Calculated properties

Compound, Theory, Bader charge on the adsorbate (net) [e], Adsorption-induced work function change at a coverage of one adsorbate per 0.92 nm² [eV], Highest harmonic vibrational frequency of the adsorbate [1/cm]
SiH3SiH2SiH2 adsorbed on Si-terminated ZrSi2(021) (axes c < a < b), rev-vdW-DF2, -0.25, -0.45, 2164